Simulation summary

Crystal & Space group & System & Method & Remark & Result \\
\hline
(2×2)-O_hcp/Ru(0001) at θ_O = 0.25 & - & Cl atom (in Cl3OW; bonded to W) of reacted WOCl4 (split into Cl3OW (on O and Ru) and Cl (on Ru)), coverage 0.99 × 10¹⁴ cm⁻² & r²SCAN on r²SCAN+rVV10 geometries & other products may be lower & Bader atomic charge q(Cl) in the electronic ground state -0.49 e; atoms-in-molecules (AIM) charge on Cl with the core vacancy present and its charge counted 0.04 e; change in adsorbate Bader electron population from the ground state to the core-hole state (overestimates electron transfer) 0.87 \\
α-Al2O3 & R-3c & Cl on O's site next to a vacancy of Al, charge -2, atom: Cl with 3 Al at 2.17 to 2.31 Å and 7 O at 2.69 to 2.78 Å, part of the defect & r2SCAN meta-GGA & - & ground-state q_Bader(Cl) -0.84 e \\